## tetragonal BaTiO3 (space group P4mm), Pt on Ti's site
DFT-r2SCAN results
remark: the perfect host is probably unstable at 0 K; the spin is unsure
local moment on the Pt atom (charge +3, in its PAW sphere): 0.84 μB
local moment on the Pt atom (charge +2, in its PAW sphere): 0.65 μB
local moment on the Pt atom (charge +1, in its PAW sphere): 0.36 μB
local moment on the Pt atom (charge -1, in its PAW sphere): 0.61 μB

## ordered Mg₀.₅Zn₀.₅O (space group #26), Pt substitutional on Mg, alloy with ordered site occupancies
DFT-r2SCAN results
remark: the spin is unsure
local moment on the Pt atom (charge -1, in its PAW sphere): 0.57 μB